According to PBEsol ΔSCF on r2SCAN geometries, the point defect Ir$_\text{i}$ in monoclinic HfO$_2$ (charge +3, atom: Hf with 7 O at 2.03 to 2.29 Å and 1 Ir at 2.60 Å, 2.6 Å from the defect) (remark: such values missed their lab check, which had only other elements; the frozen core may make Hf's shifts 10 to 20% too large) has a Hf 4f binding energy shift with respect to the pristine bulk of 0.42 eV.